With r2SCAN meta-GGA, we obtain for near-interfacial V_In defect containing 3 added H atoms, a-HfO$_2$ on a-In$_2$O$_3$ (distance from interface 1 into the amorphous In$_2$O$_3$: 3.0 Å) (remark: one site in one model; includes a wider rearrangement of the stack; an unsure charge correction; not checked against measurements) a dissociation energy into 3 separate interstitial H atoms 4.9 Å into amorphous In$_2$O$_3$ (positive if bound), Fermi level at the valence band maximum of amorphous In$_2$O$_3$ of -0.03 eV.